{"compound": "reaction Ir(MeCp)(cod)* + O* → Ir(cod)* + cyclo[C(CH3)(O)CHCHCHCH]* on Ir(211) precovered with 7.7 O per nm²", "system": "1.82 nm² cell, cod: 1,5-cyclooctadiene", "method": "RPBE//rev-vdW-DF2", "remark": "an adsorbed state may be short-lived; the path may rise further; the barrier may be too low, as DFT didn't follow the whole path; only an estimate, as no saddle converged", "barrier height from the separately adsorbed reactants [eV]": 4.06}
{"compound": "Rh(C2H5)F5 + H → RhF5 + C2H6 reaction with all species adsorbed on Rh(111)", "method": "rev-vdW-DF2", "remark": "this method missed its lab check; only an estimate, as no saddle converged", "barrier height from the separately adsorbed reactants [eV]": 1.45}
{"compound": "the reaction Ru(CH2CHCHCH2)(PhEt)* + O* → Ru(CH2CHCHCH2)* + cyclo[C(CH2CH3)CH(O)CHCHCHCH]* on Ru(10-11)", "system": "PhEt: ethylbenzene", "method": "RPBE//rev-vdW-DF2", "remark": "a lower path, on which other bonds change too, may exist; further bonds break past the saddle", "barrier height from the separately adsorbed reactants [eV]": 2.97}
{"compound": "elementary step *RuF5 + *SiH3 → *RuF4 + *SiH3F on the Ru–Si-terminated RuSi(110) surface (CsCl structure)", "method": "rev-vdW-DF2", "remark": "this method missed its lab check; the saddle has no imaginary mode on a rigid slab; further bonds break past the saddle", "barrier height from the separately adsorbed reactants [eV]": 0.89}
{"compound": "reaction H2O* + Cl* → HCl* + OH* on Mo/Si-terminated tetragonal MoSi2(110)", "method": "r2SCAN+rVV10//rev-vdW-DF2", "remark": "the same calculation in rev-vdW-DF2 missed its lab check", "barrier height from the separately adsorbed reactants [eV]": 0.93}
{"compound": "CH3CC + O → CH2CC + OH reaction with all species adsorbed on Mo(321)", "method": "optB88-vdW//rev-vdW-DF2", "remark": "the same calculation in rev-vdW-DF2 missed its lab check", "barrier height from the separately adsorbed reactants [eV]": 1.46}
{"compound": "Al(CH3)2* + ScI3* -> Al(CH3)2I* + ScI2* on Al/Sc-terminated Al3Sc (111)", "method": "RPBE//rev-vdW-DF2", "remark": "the saddle is only one stage's, and another may be higher; the barrier may be too low, as DFT didn't follow the whole path; DFT didn't follow the whole path; the top lies below the separated reactants or products", "barrier height from the separately adsorbed reactants [eV]": 0.68}
{"compound": "CH3C(CH)O + O → CH3C(C)O + OH reaction with all species adsorbed on Ni(111)", "method": "r2SCAN+rVV10//rev-vdW-DF2", "remark": "the same calculation in rev-vdW-DF2 missed its lab check", "barrier height from the separately adsorbed reactants [eV]": 1.29}